When S2 Se4 Sn3 (space group P$\bar{3}$m1) ((0001)-plane biaxial strain: +1.5%) is calculated with PET-OMAD-S+D3(BJ) (machine-learned potential) (remark: doubtful: it relaxed to a cell whose proportions differ from the given one's by over 8%), the min. optical phonon freq. at Γ (imag. as negative) is 34.76 1/cm. When Ni5 Ti1 (space group Cmmm) is calculated with EAM (force field), the min. optical phonon freq. at Γ (imag. as negative) is 165.2 1/cm. We ran DFT (PBEsol) on ordered K$_{1.5}$Na$_{0.5}$Te$_{2}$O$_{5}$ (space group Pm) and found that its min. optical phonon freq. at Γ (imag. as negative) is -105.3 1/cm, its orientationally averaged electronic relative permittivity ε$_{r}$,∞ is 3.137 and its mean long-wavelength refractive index is 1.771. When H1 O2 Ta1 (space group R3m) is calculated with DFT-LDA, the min. optical phonon freq. at Γ (imag. as negative) is 396.4 1/cm. When ordered Ga$_{0.2}$Al$_{0.8}$Sb$_{0.6}$As$_{0.4}$ (space group R3m) is calculated with MACE-MPA-0 (machine-learned potential), the min. optical phonon freq. at Γ (imag. as negative) is 38.02 1/cm. When Mg1 Rh5 (space group R32) ((0001)-plane biaxial strain: -2.4%) is calculated with r2SCAN meta-GGA, the min. optical phonon freq. at Γ (imag. as negative) is 114.3 1/cm. We ran DFT (PBEsol) on Ca2PtRh3 (space group R-3m) and found that its min. optical phonon freq. at Γ (imag. as negative) is 90.57 1/cm, its basal-plane resistivity due to electron-phonon scattering at 300 K is 28.40 μΩ-cm, its c-axis resistivity due to electron-phonon scattering at 300 K is 21.16 μΩ-cm, its electron-phonon coupling constant λ is 0.484 and its electron mean free path at 300 K is 6.484 nm. We ran r2SCAN meta-GGA on ordered BeS$_{0.5}$Se$_{0.5}$ (space group P$\bar{4}$m2) ((100)-plane biaxial strain: +2%) and found that its min. optical phonon freq. at Γ (imag. as negative) is 192.4 1/cm, its mean phonon thermal conductivity κ$_{ph}$ at a temperature of 300 K is 63.07 W m⁻¹ K⁻¹, its basal-plane (⊥ c) lattice thermal conductivity at T = 300 K is 69.19 W m⁻¹ K⁻¹, its c-axis κ$_{lat}$ at 300 K is 50.85 W m⁻¹ K⁻¹ and its orientation-averaged phonon thermal conductivity at 300 K for isotopically pure material is 73.37 W m⁻¹ K⁻¹.